First-principles data

* dissociative electron attachment to gas-phase RhH2F yielding H⁻ and RhHF: CCSD(T)//ωB97X-D3(BJ) (remark: not checked against measurements; a species has a lower, rearranged form) thermochemical onset at 0 K 2.11 eV
* gas-phase dissociative electron attachment e⁻ + MeSH → CH2SH⁻ + H, parent molecule: methanethiol: ωB97M-V//ωB97X-D3(BJ) (remark: not checked against measurements) thermochemical onset at 0 K 3.47 eV
* the gas-phase dissociative electron attachment e⁻ + RuMeF → RuF + CH3⁻: CCSD(T)//ωB97X-D3(BJ) (remark: not checked against measurements) thermochemical onset at 0 K 2.60 eV
* polar dissociation of an isolated Ge(OH)4 molecule to Ge(OH)3⁺ and OH⁻ by electron impact: PBE0-D3(BJ)//ωB97X-D3(BJ) (remark: not checked against measurements) thermochemical onset at 0 K 10.43 eV
* gas-phase dissociative electron attachment e⁻ + SiMe3(NEtMe) → SiMe3 + NEtMe⁻: PBE0-D3(BJ)//ωB97X-D3(BJ) (remark: not checked against measurements) thermochemical onset at 0 K 3.31 eV
* ionizing collision of an electron with a free C2F2 molecule producing C2F + F⁺ + 2e, parent molecule: difluoroacetylene: r2SCAN-D4//ωB97X-D3(BJ) thermochemical onset at 0 K 22.73 eV
* gas-phase dissociative ionization e⁻ + HfCp2H → HfCpH + Cp⁺ + 2 e⁻: B2GP-PLYP-D3(BJ)//ωB97X-D3(BJ) (remark: not checked against measurements; a ground state's spin is unsure; a structure keeps a stray imaginary mode) thermochemical onset at 0 K 13.26 eV
* dissociative electron attachment to gas-phase CF3OCH3 yielding H⁻ and CF3OCH2, parent molecule: methyl trifluoromethyl ether: B2GP-PLYP-D3(BJ)//ωB97X-D3(BJ) (remark: not checked against measurements) thermochemical onset at 0 K 3.68 eV
* gas-phase ion-pair formation e⁻ + TiMeF2 → TiF2⁺ + CH3⁻ + e⁻: ωB97M-V//ωB97X-D3(BJ) (remark: not checked against measurements) thermochemical onset at 0 K 10.56 eV
* gas-phase dissociative ionization e⁻ + Htriaz → (CH3)2CHNN⁺ (as loosely held pieces) + NHiPr + 2 e⁻, parent molecule: 1,3-diisopropyltriazene: B2GP-PLYP-D3(BJ)//ωB97X-D3(BJ) (remark: this method's mean absolute error is over its lab check's limit) thermochemical onset at 0 K 8.22 eV
* gas-phase negative ion formation via e⁻ + C2F5I → C2F5⁻ + I, parent molecule: pentafluoroiodoethane: ωB97M-V//ωB97X-D3(BJ) (remark: not checked against measurements) thermochemical onset at 0 K 0.25 eV
* gas-phase dissociative ionization e⁻ + C6H6 → Ph + H⁺ + 2 e⁻, parent molecule: benzene: PBE0-D3(BJ)//ωB97X-D3(BJ) thermochemical onset at 0 K 18.29 eV
* gas-phase dissociative electron attachment e⁻ + CH2NH2 → CH2=NH + H⁻, parent molecule: aminomethyl radical: ωB97M-V//ωB97X-D3(BJ) (remark: not checked against measurements) thermochemical onset at 0 K 0.86 eV
* e + InH3(pyridine) → InH2(pyridine) + H⁻ (dissociative attachment, gas phase), py: pyridine: PBE0-D3(BJ)//ωB97X-D3(BJ) (remark: not checked against measurements) thermochemical onset at 0 K 2.43 eV
* the gas-phase dissociative electron attachment e⁻ + SnF4(thf) → SnF3(thf) + F⁻, thf: tetrahydrofuran: B2GP-PLYP-D3(BJ)//ωB97X-D3(BJ) (remark: not checked against measurements) thermochemical onset at 0 K 1.43 eV
* gas-phase dissociative ionization e⁻ + Zr(OEt)4 → Zr(OEt)3 + OEt⁺ (rearranged) + 2 e⁻: r2SCAN-D4//ωB97X-D3(BJ) (remark: not checked against measurements) thermochemical onset at 0 K 11.02 eV